Simulation summary

RPBE//rev-vdW-DF2 run on Si3H8* → SiH3SiHSiH3* + H* on Co/Si-terminated CoSi(100) with 2.6 acac per nm², 1.56 nm² cell, acac: acetylacetonate finished: activation energy of the reverse reaction from the separately adsorbed products = 0.31 eV, transition-state energy referenced to the vapor-phase reactant = -0.03 eV
rev-vdW-DF2 run on the reaction HCOOH* → HCO* + OH* on Ru(10-15) precovered with 1.8 PhEt per nm², 1.69 nm² cell, PhEt: ethylbenzene (remark: this method missed its lab check on clean surfaces' barriers) finished: activation energy of the reverse reaction from the separately adsorbed products = 1.03 eV
RPBE//rev-vdW-DF2 run on H elimination from adsorbed CH3CHCH2 to adsorbed CH2CHCH2 on Si-terminated IrSi(011) (lattice axes b < a < c) carrying 15.3 preadsorbed Si/nm², A = 1.57 nm² (remark: the surface itself rearranges; an adsorbed state may be short-lived; the barrier may be too high, as the path starts above the reactants' lowest state; the layer is metastable) finished: activation energy of the reverse reaction from the separately adsorbed products = 1.37 eV
r2SCAN+rVV10//rev-vdW-DF2 run on dissociation step H2(a) → 2 H(a) over Mo(110) with an adlayer of 12.5 CO per nm², A = 1.12 nm² (remark: the same calculation in rev-vdW-DF2 missed its lab check on clean surfaces' barriers; getting through the layer probably has a higher barrier) finished: activation energy of the reverse reaction from the separately adsorbed products = 2.20 eV
r2SCAN+rVV10//rev-vdW-DF2 run on NiCl2(ads) → NiCl(ads) + Cl(ads) on Ni-terminated δ-Ni2Si(100) (axes b < a < c), H-precovered at 11.5 nm⁻², A = 1.05 nm² (remark: the same calculation in rev-vdW-DF2 missed its lab check on clean surfaces' barriers; the layer rearranges into a higher form than its reference, and a lower one may exist) finished: activation energy of the reverse reaction from the separately adsorbed products = 1.02 eV
r2SCAN+rVV10//rev-vdW-DF2 run on H elimination from adsorbed SiH3CH3 to adsorbed SiH2CH3 on Si-terminated PtSi(011) (lattice axes b < a < c) carrying 15.8 preadsorbed Si/nm², A = 1.58 nm² (remark: the same calculation in rev-vdW-DF2 missed its lab check on clean surfaces' barriers; the surface itself rearranges; the layer rearranges into a lower form than its reference; an adsorbed state may be short-lived; the search may have missed a lower arrangement of the layer) finished: activation energy of the reverse reaction from the separately adsorbed products = 1.93 eV
RPBE//rev-vdW-DF2 run on surface reaction CH3CH2OH* → CH3CH2O* + H* on the (111) face of iridium at an initial methylcyclopentadienyl (MeCp) coverage of 1.9 nm⁻², A = 1.61 nm² finished: activation energy of the reverse reaction from the separately adsorbed products = 0.53 eV
optB88-vdW//rev-vdW-DF2 run on the reaction H2* → 2 H* on Rh(111) precovered with 2.5 Me-amd per nm², 1.57 nm² cell, Me-amd: N,N'-dimethylacetamidinate (remark: the same calculation in rev-vdW-DF2 missed its lab check on clean surfaces' barriers) finished: activation energy of the reverse reaction from the separately adsorbed products = 0.63 eV, transition-state energy referenced to the vapor-phase reactant = -0.26 eV
optB88-vdW//rev-vdW-DF2 run on reaction WOF4* + Si* → WOF3* + SiF* on Si-terminated tetragonal WSi2(112) precovered with 12.9 O per nm², A = 1.24 nm² (remark: the same calculation in rev-vdW-DF2 missed its lab check on clean surfaces' barriers; the surface itself rearranges; the layer rearranges into a higher form than its reference, and a lower one may exist; the barrier may be too high, as the path starts above the reactants' lowest state; may include a further rebuilding of the surface) finished: activation energy of the reverse reaction from the separately adsorbed products = 2.96 eV
optB88-vdW//rev-vdW-DF2 run on elementary step SiH3CH3(ads) → SiH2CH3(ads) + H(ads) on CsCl-structured RuSi(110) terminated by both Ru and Si, at a trimethylenemethane precoverage of 2.1 nm⁻², 0.97 nm² cell, tmm: trimethylenemethane (remark: the same calculation in rev-vdW-DF2 missed its lab check on clean surfaces' barriers) finished: activation energy of the reverse reaction from the separately adsorbed products = 0.54 eV, transition-state energy referenced to the vapor-phase reactant = -0.98 eV, ΔΔE_TS (covered − clean, each vs. gas phase) = 0.12 eV
RPBE//rev-vdW-DF2 run on SiH3Cl* → SiH3* + Cl* on NiSi(111), Ni/Si termination, 1.9 OCH(CH3)CH2NMe2 per nm² precoverage, 1.54 nm² cell, dmap: 1-dimethylamino-2-propoxide (remark: the layer has a lower arrangement that the search missed; the barrier may be too low, as DFT didn't follow the whole path) finished: activation energy of the reverse reaction from the separately adsorbed products = 1.19 eV, transition-state energy referenced to the vapor-phase reactant = 0.63 eV